First-principles data

When the reaction Si-O + H2 → Si-H + H-O of one molecule with one Si-O bond in Hf2Si2O5N2 glass (at one 1.63 Å bond picked for a low product, with the attacked Si bonded to 1 O and 3 N, and the leaving O to 1 Si and 2 Hf at angles of 123° and 126° to the bond) is calculated with PBE0-D3(BJ) on r²SCAN+rVV10 geometries (remark: a learned potential made the glass), the calculated gap of the cell at Γ (before the molecule comes) is 4.85 eV, the calculated gap of the cell at Γ (with the molecule beside it, before it reacts) is 4.89 eV and the calculated gap of the cell at Γ (in the product) is 5.03 eV.